Calculated properties

| Formula | Space group | System | Functional | Remark | Result |
|---|---|---|---|---|---|
| zinc-blende BP | F-43m | O on P's site, neutral, 1 unpaired electron | DFT-HSE06 | from a small supercell, whose images affect the defect strongly | distance from O to B (the 3 nearest B) 1.63 Å; stretching force constant between O and B (the 3 nearest B) 2.6 eV/Å²; distance from O to B (the 4th nearest B) 2.68 Å; stretching force constant between O and B (the 4th nearest B) 0.7 eV/Å² |
| c-BN | - | O replacing N (O_N), defect charge of +1 | DFT-r2SCAN | - | distance from O to B (the 4 nearest B) 1.65 Å; stretching force constant between O and B (the 4 nearest B) -1.3 eV/Å² |